Relaxed structures from a DFT study of a C dangling bond (backed by three Si) near the interface of SiO2 on the polar faces of 4H-SiC

They can include metastable forms and reference structures, such as a clean host or a free molecule. Learned potentials proposed many of the starting structures, and made any amorphous part.

A reaction's end (C91H10O64Si120), relaxed in HSE06:
285
Lattice="11.0972 0 0 -0.4268 11.089 0 -0.8096 0.6209 25.9901" pbc="T T T"
C 4.054 4.631 0.523
C 3.165 7.623 0.645
C 7.964 1.048 0.748
C 4.934 1.634 0.663
C 0.969 5.3 0.738
C 6.155 6.866 0.704
C 8.274 9.039 0.724
C 10.852 0.116 0.786
C 1.887 2.381 0.778
C 10.014 3.054 0.807
C 7.033 3.89 0.795
C 9.184 6.069 0.82
C 0.181 8.292 0.822
C 5.306 9.819 0.795
C 2.318 10.56 0.778
Si 3.627 2.898 1.25
Si 2.751 5.851 1.187
Si 5.736 5.135 1.299
Si 4.878 8.084 1.339
Si 7.033 10.329 1.289
Si 1.46 0.662 1.398
Si 6.597 2.177 1.365
Si 0.607 3.579 1.401
Si 8.736 4.321 1.406
Si -0.227 6.585 1.449
Si 7.849 7.323 1.355
Si 1.894 8.818 1.36
Si 9.981 9.503 1.395
Si 4.035 11.043 1.376
Si 9.633 1.367 1.514
C 2.75 5.843 3.137
C 6.594 2.152 3.249
C 3.621 2.898 3.175
C 5.727 5.113 3.203
C 7.876 7.32 3.24
C 4.878 8.073 3.224
C 1.905 8.806 3.245
C 7.033 10.315 3.204
C 1.469 0.668 3.275
C 9.602 1.389 3.347
C 0.62 3.609 3.277
C 8.736 4.358 3.276
C -0.221 6.572 3.301
C 10 9.523 3.273
C 4.035 11.037 3.253
Si 5.31 3.389 3.85
Si 2.342 4.126 3.831
Si 4.449 6.342 3.829
Si 6.591 8.572 3.841
Si 6.17 0.43 3.871
Si 3.186 1.179 3.866
Si 0.211 1.896 3.931
Si 8.298 2.634 3.899
Si 10.445 4.845 3.901
Si 7.436 5.596 3.86
Si 1.497 7.072 3.86
Si 9.58 7.804 3.895
Si 3.607 9.307 3.872
Si 0.619 10.026 3.89
Si 8.725 10.751 3.909
C 5.313 3.382 5.749
C 2.344 4.126 5.74
C 4.454 6.344 5.732
C 6.59 8.566 5.74
C 6.17 0.418 5.761
C 3.185 1.173 5.766
C 0.202 1.898 5.803
C 8.297 2.633 5.777
C 10.443 4.85 5.777
C 7.442 5.597 5.75
C 1.494 7.074 5.753
C 9.585 7.808 5.776
C 3.608 9.305 5.765
C 0.622 10.03 5.782
C 8.724 10.755 5.787
Si 1.482 0.669 6.408
Si 9.579 1.396 6.39
Si 6.585 2.139 6.381
Si 3.614 2.894 6.39
Si 0.641 3.63 6.384
Si 8.727 4.362 6.376
Si 5.729 5.113 6.362
Si 2.764 5.845 6.386
Si -0.215 6.579 6.374
Si 7.864 7.329 6.364
Si 4.885 8.068 6.373
Si 1.908 8.799 6.393
Si 10.011 9.532 6.403
Si 7.015 10.278 6.399
Si 4.037 11.027 6.394
C 5.726 5.114 8.245
C -0.211 6.584 8.249
C 7.862 7.335 8.239
C 1.48 0.672 8.296
C 9.577 1.393 8.26
C 6.581 2.128 8.262
C 3.614 2.888 8.288
C 0.646 3.63 8.261
C 8.732 4.36 8.252
C 2.76 5.844 8.282
C 4.887 8.066 8.267
C 1.908 8.799 8.282
C 10.012 9.537 8.286
C 7.014 10.282 8.289
C 4.035 11.023 8.289
Si 10.041 3.108 8.849
Si 6.992 3.86 8.835
Si 9.163 6.118 8.825
Si 7.875 0.92 8.916
Si 4.883 1.654 8.941
Si 1.911 2.404 8.926
Si 4.034 4.61 8.918
Si 1.054 5.349 8.912
Si 6.164 6.834 8.888
Si 3.189 7.568 8.917
Si 0.199 8.303 8.902
Si 8.297 9.048 8.904
Si 5.309 9.786 8.922
Si 2.333 10.525 8.917
Si -0.664 11.268 8.909
C 10.053 3.096 10.709
C 6.983 3.85 10.684
C 9.163 6.124 10.672
C 7.878 0.925 10.824
C 1.908 2.412 10.83
C 4.038 4.611 10.822
C 1.052 5.344 10.819
C 6.166 6.833 10.784
C 3.193 7.57 10.821
C 0.194 8.297 10.791
C 8.295 9.047 10.797
C 5.309 9.787 10.825
C 2.328 10.526 10.804
C -0.668 11.277 10.799
C 4.88 1.653 10.867
Si 8.733 4.357 11.089
Si 1.472 0.678 11.407
Si 6.606 2.166 11.447
Si 5.772 5.095 11.385
Si -0.257 6.563 11.395
Si 7.882 7.301 11.386
Si 1.897 8.801 11.417
Si 10.014 9.544 11.393
Si 7.02 10.282 11.437
Si 9.587 1.428 11.452
Si 3.6 2.903 11.498
Si 0.604 3.624 11.456
Si 2.764 5.845 11.451
Si 4.901 8.063 11.462
Si 4.022 11 11.479
C 8.739 4.34 12.812
C 1.475 0.679 13.263
C 5.818 5.083 13.263
C -0.285 6.532 13.295
C 7.901 7.27 13.281
C 1.878 8.797 13.291
C 10.016 9.559 13.261
C 7.02 10.282 13.326
C 9.582 1.455 13.426
C 6.621 2.179 13.376
C 0.563 3.628 13.408
C 2.784 5.86 13.355
C 4.919 8.057 13.403
C 4.019 10.982 13.402
C 3.581 2.923 13.458
Si 10.193 4.793 13.841
Si 7.638 5.437 13.787
Si 9.596 7.815 13.841
Si 8.356 2.883 13.869
Si 5.348 3.415 13.95
Si 4.555 6.299 13.914
Si 1.421 7.072 13.891
Si 0.617 10.047 13.88
Si 8.729 10.777 13.923
Si 6.17 0.433 13.96
Si 3.16 1.149 13.959
Si 0.224 1.875 13.99
Si 2.246 4.198 14.038
Si 6.664 8.528 13.956
Si 3.555 9.217 14.029
C 8.719 4.407 15.129
H 1.262 7.143 15.339
O 4.794 6.162 15.542
O 9.54 7.945 15.472
O 0.668 10.215 15.525
O 6.067 0.452 15.578
O 2.948 1.029 15.589
O 5.513 3.624 15.58
O 6.993 8.566 15.588
O 3.326 8.943 15.648
O 8.736 10.517 15.554
O 0.423 1.658 15.65
O 1.993 4.486 15.655
Si 8.49 9.007 16.116
Si 1.524 0.545 16.213
H 8.701 4.448 16.213
Si 5.186 4.91 16.502
Si 6.208 0.769 17.138
H 10.384 1.787 17.081
Si 2.404 5.136 17.088
O 2.45 6.751 17.082
Si 3.069 8.25 17.105
O 7.439 1.788 17.332
O 3.883 4.567 17.393
O 6.276 5.272 17.632
O 4.87 1.478 17.728
O 8.752 8.955 17.684
O 4.522 8.206 17.798
O 1.218 11.493 17.815
O 10.01 1.58 17.946
O 6.048 10.429 17.867
O 2.066 9.094 18.055
O 1.514 4.6 18.325
Si 8.595 2.171 18.393
O 8.681 3.793 18.53
Si 5.572 9.086 18.629
O 8.937 6.491 18.716
Si 8.389 8.002 18.928
Si 1.473 10.32 18.93
O 6.776 8.091 19.036
Si 4.544 2.227 19.131
Si 5.853 5.04 19.218
O 2.986 2.618 19.284
O 5.489 3.483 19.403
Si 8.67 5.09 19.497
Si 1.882 3.728 19.654
H 4.785 5.926 19.658
O 0.071 10.024 19.663
O 8.175 1.463 19.785
O 4.879 9.553 20.007
O 7.182 5.273 20.127
O 2.521 10.655 20.142
O 0.516 3.038 20.181
O 4.964 1.165 20.264
O 9.04 8.609 20.259
O 9.75 4.863 20.666
Si 4.06 10.777 20.666
Si 10.091 9.695 20.822
O 2.437 4.666 20.879
Si 8.677 1.172 21.286
Si -0.52 3.616 21.297
O 9.249 10.984 21.316
H 5.344 8.066 21.387
H 6.18 6.811 21.621
O 9.546 2.467 21.738
O 1.058 6.706 21.768
O 5.403 7.279 21.935
O -0.247 9.011 22.075
O 7.352 0.945 22.21
Si 1.666 5.258 22.183
O 4.523 10.696 22.215
O 0.416 4.232 22.485
Si 0.196 7.635 22.773
Si 5.629 11.536 23.073
O 9.976 6.787 23.226
O 2.531 5.504 23.525
O 5.226 1.575 23.847
O 8.838 4.46 24.129
O 1.139 7.924 24.059
O 4.094 3.694 24.24
O 9.762 2.035 24.344
O 3.927 8.176 24.298
O 6.701 8.25 24.338
O 6.166 10.649 24.296
O 2.629 1.573 24.386
O 5.084 5.965 24.38
O 2.38 10.112 24.357
O 8.71 10.386 24.366
O 0 11.249 24.359
Si 9.6 5.873 24.498
Si 3.674 5.172 24.629
Si 4.077 2.203 24.768
Si 5.323 7.509 24.807
Si 2.438 8.558 24.787
Si 7.316 9.683 24.863
Si 1.499 11.317 24.927
Si 9.635 11.633 24.916
Si 8.8 3.123 25.075
O -0.09 5.663 25.316
O 7.451 2.143 25.361
O 8.565 6.757 25.38
H 0.997 3.01 25.674
H 6.255 4.499 25.692
H -0.648 8.869 25.718
H 4.468 10.451 25.693

A reaction's end (C91H10O64Si120), relaxed in HSE06:
285
Lattice="11.0972 0 0 -0.4268 11.089 0 -0.8096 0.6209 25.9901" pbc="T T T"
C 4.059 4.652 0.508
C 3.171 7.641 0.615
C 7.969 1.069 0.739
C 4.935 1.648 0.662
C 0.97 5.324 0.736
C 6.166 6.883 0.715
C 8.28 9.06 0.713
C 10.848 0.145 0.792
C 1.885 2.403 0.779
C 10.009 3.086 0.812
C 7.036 3.912 0.794
C 9.183 6.079 0.821
C 0.179 8.306 0.823
C 5.307 9.838 0.798
C 2.32 10.582 0.778
Si 3.629 2.917 1.244
Si 2.752 5.871 1.172
Si 5.738 5.15 1.3
Si 4.88 8.103 1.335
Si 7.037 10.35 1.284
Si 1.46 0.685 1.403
Si 6.599 2.196 1.359
Si 0.606 3.604 1.404
Si 8.734 4.342 1.426
Si 7.863 7.344 1.356
Si 1.911 8.834 1.361
Si 9.972 9.533 1.409
Si 4.038 11.062 1.379
Si 9.63 1.397 1.517
Si -0.229 6.591 1.469
C 2.75 5.859 3.128
C 6.595 2.165 3.245
C 3.621 2.914 3.171
C 5.727 5.128 3.202
C 7.878 7.337 3.241
C 4.876 8.087 3.221
C 1.904 8.819 3.245
C 7.035 10.33 3.202
C 1.469 0.684 3.277
C 9.601 1.406 3.349
C 0.618 3.625 3.28
C 8.732 4.369 3.291
C -0.227 6.583 3.313
C 10.001 9.539 3.282
C 4.035 11.051 3.254
Si 5.31 3.402 3.849
Si 2.342 4.142 3.829
Si 4.447 6.356 3.828
Si 6.591 8.587 3.84
Si 6.171 0.444 3.87
Si 3.186 1.195 3.868
Si 0.21 1.911 3.934
Si 8.295 2.647 3.907
Si 10.442 4.854 3.911
Si 7.436 5.612 3.864
Si 1.497 7.084 3.86
Si 9.579 7.82 3.903
Si 3.608 9.321 3.874
Si 0.621 10.042 3.893
Si 8.724 10.769 3.913
C 5.313 3.393 5.748
C 2.344 4.138 5.739
C 4.452 6.355 5.731
C 6.589 8.578 5.739
C 6.169 0.429 5.76
C 3.184 1.185 5.767
C 0.201 1.909 5.805
C 8.295 2.642 5.783
C 10.442 4.86 5.784
C 7.44 5.609 5.753
C 1.494 7.084 5.753
C 9.584 7.82 5.781
C 3.607 9.316 5.766
C 0.622 10.041 5.784
C 8.723 10.767 5.789
Si 1.482 0.68 6.411
Si 9.578 1.407 6.394
Si 6.584 2.148 6.384
Si 3.613 2.905 6.392
Si 0.641 3.64 6.388
Si 8.725 4.373 6.38
Si 5.728 5.123 6.364
Si 2.763 5.855 6.387
Si -0.216 6.59 6.378
Si 7.862 7.34 6.368
Si 4.885 8.078 6.374
Si 1.908 8.809 6.395
Si 10.01 9.544 6.406
Si 7.014 10.289 6.401
Si 4.037 11.038 6.396
C 5.725 5.122 8.245
C 7.861 7.343 8.241
C 1.479 0.68 8.297
C 9.576 1.401 8.263
C 6.579 2.136 8.264
C 3.613 2.896 8.288
C 0.646 3.638 8.263
C 8.73 4.367 8.255
C 2.759 5.851 8.282
C -0.212 6.592 8.251
C 4.886 8.074 8.267
C 1.907 8.807 8.283
C 10.011 9.546 8.287
C 7.013 10.29 8.29
C 4.034 11.031 8.29
Si 6.99 3.867 8.838
Si 9.162 6.125 8.828
Si 7.873 0.927 8.92
Si 4.882 1.661 8.944
Si 1.91 2.411 8.928
Si 10.04 3.115 8.853
Si 4.033 4.618 8.92
Si 1.053 5.356 8.914
Si 6.163 6.841 8.891
Si 3.189 7.575 8.919
Si 0.198 8.311 8.905
Si 8.296 9.056 8.906
Si 5.308 9.793 8.925
Si 2.332 10.532 8.919
Si -0.664 11.276 8.913
C 10.052 3.099 10.711
C 6.982 3.854 10.686
C 9.162 6.127 10.673
C 7.877 0.929 10.827
C 1.907 2.416 10.831
C 4.037 4.615 10.824
C 1.052 5.349 10.82
C 6.165 6.837 10.785
C 3.193 7.574 10.821
C 0.193 8.302 10.792
C 8.294 9.052 10.797
C 5.308 9.79 10.827
C 2.327 10.531 10.805
C -0.669 11.281 10.801
C 4.879 1.657 10.869
Si 8.731 4.36 11.092
Si 1.471 0.682 11.409
Si 5.771 5.099 11.389
Si -0.258 6.566 11.397
Si 7.881 7.305 11.387
Si 1.896 8.805 11.419
Si 10.012 9.549 11.396
Si 7.02 10.285 11.441
Si 9.586 1.431 11.457
Si 6.604 2.17 11.451
Si 3.6 2.907 11.501
Si 0.602 3.627 11.458
Si 2.764 5.849 11.454
Si 4.9 8.066 11.465
Si 4.02 11.004 11.481
C 8.738 4.34 12.815
C 1.474 0.681 13.264
C 5.817 5.084 13.266
C -0.286 6.533 13.294
C 7.9 7.271 13.28
C 1.877 8.798 13.291
C 10.015 9.56 13.263
C 7.02 10.281 13.327
C 9.58 1.454 13.432
C 6.62 2.18 13.38
C 0.561 3.628 13.407
C 2.783 5.862 13.356
C 4.918 8.057 13.404
C 4.017 10.982 13.402
C 3.58 2.924 13.459
Si 10.192 4.794 13.843
Si 7.637 5.438 13.79
Si 9.595 7.815 13.841
Si 8.354 2.884 13.874
Si 4.554 6.3 13.919
Si 1.42 7.074 13.892
Si 0.616 10.047 13.88
Si 8.728 10.774 13.932
Si 6.168 0.43 13.961
Si 3.159 1.149 13.961
Si 0.223 1.875 13.992
Si 5.347 3.416 13.956
Si 2.244 4.198 14.037
Si 6.664 8.527 13.958
Si 3.554 9.216 14.033
C 8.718 4.409 15.131
H 1.259 7.145 15.339
O 4.79 6.16 15.546
O 9.541 7.939 15.47
O 0.667 10.212 15.523
O 6.065 0.434 15.576
O 2.947 1.028 15.59
O 5.508 3.626 15.585
O 6.993 8.556 15.588
O 3.324 8.934 15.649
O 8.735 10.504 15.561
O 0.424 1.656 15.651
O 1.985 4.483 15.651
Si 8.489 8.993 16.125
Si 1.523 0.54 16.215
H 8.701 4.449 16.216
Si 5.178 4.91 16.511
Si 6.215 0.731 17.14
H 10.386 1.75 17.084
Si 2.391 5.129 17.088
O 2.434 6.743 17.083
Si 3.069 8.237 17.107
O 7.44 1.759 17.329
O 3.871 4.566 17.393
O 6.264 5.266 17.645
O 4.876 1.432 17.733
O 8.754 8.918 17.691
O 4.523 8.177 17.794
O 1.21 11.48 17.814
O 10.007 1.522 17.941
O 6.068 10.387 17.852
O 2.07 9.086 18.054
O 1.496 4.577 18.315
Si 8.599 2.13 18.389
O 8.702 3.75 18.518
Si 5.572 9.057 18.633
O 8.932 6.446 18.715
Si 8.384 7.958 18.933
Si 1.464 10.306 18.929
O 6.774 8.06 19.036
Si 4.532 2.197 19.122
O 2.967 2.573 19.232
Si 5.857 5.018 19.234
O 5.459 3.466 19.39
Si 8.675 5.042 19.495
Si 1.869 3.678 19.625
H 4.805 5.913 19.698
O 0.058 9.999 19.65
O 8.173 1.422 19.781
O 4.857 9.556 19.979
O 7.194 5.201 20.129
O 2.498 10.644 20.15
O 0.507 2.986 20.16
O 4.939 1.158 20.279
O 9.054 8.552 20.262
O 9.754 4.808 20.666
Si 4.044 10.759 20.659
Si 10.094 9.649 20.816
O 2.448 4.593 20.857
Si 8.668 1.119 21.281
Si -0.522 3.556 21.288
O 9.235 10.926 21.316
O 9.55 2.404 21.739
O 1.038 6.616 21.699
H 5.461 7.649 21.698
H 5.869 7.042 21.832
Si 1.663 5.187 22.15
O -0.214 8.975 22.062
O 7.336 0.904 22.203
O 4.497 10.673 22.212
O 0.428 4.156 22.473
Si 0.245 7.582 22.729
Si 5.604 11.514 23.062
O 10.013 6.774 23.22
O 2.548 5.438 23.481
O 5.208 1.564 23.832
O 1.326 7.851 23.902
O 8.855 4.468 24.09
O 4.178 3.717 24.267
O 5.061 6.037 24.325
O 4.004 8.284 24.3
O 6.728 8.266 24.325
O 2.341 10.136 24.342
O 8.642 10.533 24.329
O 6.116 10.638 24.305
O 2.618 1.615 24.39
O 9.823 2.116 24.364
O -0.022 11.247 24.389
Si 9.592 5.889 24.494
Si 3.687 5.184 24.608
Si 2.478 8.58 24.746
Si 4.087 2.217 24.766
Si 5.351 7.549 24.838
Si 7.317 9.72 24.85
Si 10.038 0.62 24.925
H -0.47 9.467 24.888
Si 1.498 11.354 24.932
Si 8.808 3.169 25.073
O -0.102 5.68 25.322
O 7.478 2.152 25.351
O 8.465 6.642 25.379
O -0.732 8.693 25.399
H 0.988 3.033 25.676
H 6.27 4.525 25.69
H 4.47 10.472 25.696
